First-principles data

We ran r²SCAN+rVV10 on ordered Nd2Te0.5Se2.5 [#11] and found that its particle elongation (Gibbs–Wulff construction) is 1.15, its particle flatness (Wulff model) is 1.25, its area fraction of the dominant facet family in the Wulff shape is 23 %, its mean surface energy of the equilibrium morphology is 0.73 J m-2 and its 5 nm particle formation energy is -1.981 eV per atom.
When Ge10Sc11 [#139] is calculated with DFT-r2SCAN, the particle elongation (Gibbs–Wulff construction) is 1, the particle flatness (Wulff model) is 1.12, the area fraction of the dominant facet family in the Wulff shape is 23 %, the mean surface energy of the equilibrium morphology is 1.26 J m-2, the 5 nm particle formation energy is -0.704 eV per atom and the sphericity of the Wulff shape is 0.98.
We ran r²SCAN+rVV10 on As3Cs2Sb3Te [#14] and found that its particle elongation (Gibbs–Wulff construction) is 1.12, its particle flatness (Wulff model) is 1.01, its area fraction of the dominant facet family in the Wulff shape is 24 % and its sphericity of the Wulff shape is 0.95.
We ran DFT-r2SCAN on cubic La2O3 and found that its particle elongation (Gibbs–Wulff construction) is 1, its particle flatness (Wulff model) is 1, its mean surface energy of the equilibrium morphology is 0.75 J m-2, its 5 nm particle formation energy is -3.558 eV per atom and its sphericity of the Wulff shape is 0.85.
We ran r²SCAN+rVV10 on ordered Hg0.8Zn0.2Te [#160] and found that its particle elongation (Gibbs–Wulff construction) is 1.04, its particle flatness (Wulff model) is 1, its area fraction of the dominant facet family in the Wulff shape is 51 %, its mean surface energy of the equilibrium morphology is 0.27 J m-2, its 5 nm particle formation energy is -0.146 eV per atom and its sphericity of the Wulff shape is 0.90.
We ran DFT-r2SCAN on BaLaPd2 [#11] and found that its particle elongation (Gibbs–Wulff construction) is 1.12, its particle flatness (Wulff model) is 1.12, its area fraction of the dominant facet family in the Wulff shape is 28 %, its mean surface energy of the equilibrium morphology is 0.62 J m-2, its 5 nm particle formation energy is -0.530 eV per atom and its sphericity of the Wulff shape is 0.91.
When KS9 [#15] is calculated with r²SCAN+rVV10, the particle elongation (Gibbs–Wulff construction) is 1.37, the particle flatness (Wulff model) is 1, the area fraction of the dominant facet family in the Wulff shape is 28 %, the mean surface energy of the equilibrium morphology is 0.17 J m-2, the 5 nm particle formation energy is -0.185 eV per atom and the sphericity of the Wulff shape is 0.88.
We ran DFT-r2SCAN on AgSeY2 [#63] and found that its particle elongation (Gibbs–Wulff construction) is 1.01, its particle flatness (Wulff model) is 1.37, its area fraction of the dominant facet family in the Wulff shape is 55 %, its mean surface energy of the equilibrium morphology is 0.74 J m-2, its 5 nm particle formation energy is -1.019 eV per atom and its sphericity of the Wulff shape is 0.84.